First-principles data

Task: estimate the r2SCAN result for Ag1 Ga2 Zn1 [No. 53].
Answer: volume-specific absorption cross-section σ$_{abs}$/V of a small sphere in H₂O (400–700 nm) 7.2 μm²/μm³ and volume-specific absorption cross-section σ$_{abs}$/V of a small sphere in H₂O (700–1350 nm) 2.2 μm²/μm³

Q: What does r2SCAN give for Ag2 Al2 Au7 [No. 44]?
A: The volume-specific absorption cross-section σ$_{abs}$/V of a small sphere in H₂O (400–700 nm) is 22 μm²/μm³ and the volume-specific absorption cross-section σ$_{abs}$/V of a small sphere in H₂O (700–1350 nm) is 2.2 μm²/μm³.

Q: What does r2SCAN give for Ca1 Cr1 In5 [No. 123]?
A: The volume-specific absorption cross-section σ$_{abs}$/V of a small sphere in H₂O (400–700 nm) is 13 μm²/μm³ and the volume-specific absorption cross-section σ$_{abs}$/V of a small sphere in H₂O (700–1350 nm) is 3.6 μm²/μm³.

Q: What does r2SCAN give for Ba2 Ga4 Pt1 Zn3 [No. 115]?
A: The volume-specific absorption cross-section σ$_{abs}$/V of a small sphere in H₂O (400–700 nm) is 20 μm²/μm³ and the volume-specific absorption cross-section σ$_{abs}$/V of a small sphere in H₂O (700–1350 nm) is 5.2 μm²/μm³.

Q: What does r2SCAN give for Ag3 Sc1 Zn2 [No. 194]?
A: The volume-specific absorption cross-section σ$_{abs}$/V of a small sphere in H₂O (400–700 nm) is 25 μm²/μm³ and the volume-specific absorption cross-section σ$_{abs}$/V of a small sphere in H₂O (700–1350 nm) is 3.8 μm²/μm³.

Q: What does r2SCAN give for Se3 Zr2 [No. 15]?
A: The volume-specific absorption cross-section σ$_{abs}$/V of a small sphere in H₂O (400–700 nm) is 17 μm²/μm³ and the volume-specific absorption cross-section σ$_{abs}$/V of a small sphere in H₂O (700–1350 nm) is 15 μm²/μm³.

Task: estimate the r2SCAN result for ScAu4 [I4/m].
Answer: volume-specific absorption cross-section σ$_{abs}$/V of a small sphere in H₂O (400–700 nm) 14 μm²/μm³ and volume-specific absorption cross-section σ$_{abs}$/V of a small sphere in H₂O (700–1350 nm) 3.7 μm²/μm³

Task: estimate the r2SCAN result for Al2 Pd3 Zn1 [No. 123].
Answer: volume-specific absorption cross-section σ$_{abs}$/V of a small sphere in H₂O (400–700 nm) 39 μm²/μm³ and volume-specific absorption cross-section σ$_{abs}$/V of a small sphere in H₂O (700–1350 nm) 1.4 μm²/μm³

Task: estimate the r2SCAN result for Mn1 Ru1 Zr2 [No. 225].
Answer: volume-specific absorption cross-section σ$_{abs}$/V of a small sphere in H₂O (400–700 nm) 14 μm²/μm³ and volume-specific absorption cross-section σ$_{abs}$/V of a small sphere in H₂O (700–1350 nm) 5.9 μm²/μm³

Q: What does r²SCAN+rVV10 give for Sc5 Te6 [No. 12]?
A: The volume-specific absorption cross-section σ$_{abs}$/V of a small sphere in H₂O (400–700 nm) is 11 μm²/μm³ and the volume-specific absorption cross-section σ$_{abs}$/V of a small sphere in H₂O (700–1350 nm) is 16 μm²/μm³.

Task: estimate the r2SCAN result for Al2 Ga1 Ni1 Rh2 Ti3 [No. 38].
Answer: volume-specific absorption cross-section σ$_{abs}$/V of a small sphere in H₂O (400–700 nm) 11 μm²/μm³ and volume-specific absorption cross-section σ$_{abs}$/V of a small sphere in H₂O (700–1350 nm) 3.4 μm²/μm³

Q: What does r2SCAN give for Al1 Cu5 Zr2 [No. 55]?
A: The volume-specific absorption cross-section σ$_{abs}$/V of a small sphere in H₂O (400–700 nm) is 16 μm²/μm³ and the volume-specific absorption cross-section σ$_{abs}$/V of a small sphere in H₂O (700–1350 nm) is 5.1 μm²/μm³.

Q: What does r2SCAN give for EuAuAs [P63/mmc]?
A: The volume-specific absorption cross-section σ$_{abs}$/V of a small sphere in H₂O (400–700 nm) is 11 μm²/μm³ and the volume-specific absorption cross-section σ$_{abs}$/V of a small sphere in H₂O (700–1350 nm) is 4.6 μm²/μm³.

Task: estimate the r2SCAN result for Co1 Nb1 Rh1 Zn1 [No. 216].
Answer: volume-specific absorption cross-section σ$_{abs}$/V of a small sphere in H₂O (400–700 nm) 7.6 μm²/μm³ and volume-specific absorption cross-section σ$_{abs}$/V of a small sphere in H₂O (700–1350 nm) 3.3 μm²/μm³

Task: estimate the r2SCAN result for Ag4 In3 Mg1 Sr2 [No. 115].
Answer: volume-specific absorption cross-section σ$_{abs}$/V of a small sphere in H₂O (400–700 nm) 35 μm²/μm³ and volume-specific absorption cross-section σ$_{abs}$/V of a small sphere in H₂O (700–1350 nm) 4.0 μm²/μm³

Task: estimate the r2SCAN result for Co1 Ni9 Ti2 [No. 123].
Answer: volume-specific absorption cross-section σ$_{abs}$/V of a small sphere in H₂O (400–700 nm) 8.9 μm²/μm³ and volume-specific absorption cross-section σ$_{abs}$/V of a small sphere in H₂O (700–1350 nm) 2.3 μm²/μm³

Q: What does r2SCAN give for Mg14 Ni1 Sn1 [No. 38]?
A: The volume-specific absorption cross-section σ$_{abs}$/V of a small sphere in H₂O (400–700 nm) is 6.9 μm²/μm³ and the volume-specific absorption cross-section σ$_{abs}$/V of a small sphere in H₂O (700–1350 nm) is 1.8 μm²/μm³.

Q: What does r2SCAN give for Mn1 Nb2 Pd1 [No. 123]?
A: The volume-specific absorption cross-section σ$_{abs}$/V of a small sphere in H₂O (400–700 nm) is 12 μm²/μm³ and the volume-specific absorption cross-section σ$_{abs}$/V of a small sphere in H₂O (700–1350 nm) is 3.6 μm²/μm³.

Task: estimate the r²SCAN+rVV10 result for Pt1 Rh2 Te6 [No. 162].
Answer: volume-specific absorption cross-section σ$_{abs}$/V of a small sphere in H₂O (400–700 nm) 14 μm²/μm³ and volume-specific absorption cross-section σ$_{abs}$/V of a small sphere in H₂O (700–1350 nm) 5.0 μm²/μm³

Task: estimate the r2SCAN result for Ti5Zn2C3 [R-3m].
Answer: volume-specific absorption cross-section σ$_{abs}$/V of a small sphere in H₂O (400–700 nm) 14 μm²/μm³ and volume-specific absorption cross-section σ$_{abs}$/V of a small sphere in H₂O (700–1350 nm) 7.8 μm²/μm³

Q: What does r2SCAN give for Cr1 Mn2 Ni1 [No. 123]?
A: The volume-specific absorption cross-section σ$_{abs}$/V of a small sphere in H₂O (400–700 nm) is 11 μm²/μm³ and the volume-specific absorption cross-section σ$_{abs}$/V of a small sphere in H₂O (700–1350 nm) is 6.4 μm²/μm³.

Q: What does r2SCAN give for Au4 Ca1 In5 [No. 12]?
A: The volume-specific absorption cross-section σ$_{abs}$/V of a small sphere in H₂O (400–700 nm) is 12 μm²/μm³ and the volume-specific absorption cross-section σ$_{abs}$/V of a small sphere in H₂O (700–1350 nm) is 2.8 μm²/μm³.

Q: What does r2SCAN give for Ca1 Ru2 Si2 [No. 70]?
A: The volume-specific absorption cross-section σ$_{abs}$/V of a small sphere in H₂O (400–700 nm) is 15 μm²/μm³ and the volume-specific absorption cross-section σ$_{abs}$/V of a small sphere in H₂O (700–1350 nm) is 6.8 μm²/μm³.

Q: What does r2SCAN give for Au2 Cs4 H1 Rb1 [No. 12]?
A: The volume-specific absorption cross-section σ$_{abs}$/V of a small sphere in H₂O (400–700 nm) is 11 μm²/μm³ and the volume-specific absorption cross-section σ$_{abs}$/V of a small sphere in H₂O (700–1350 nm) is 20 μm²/μm³.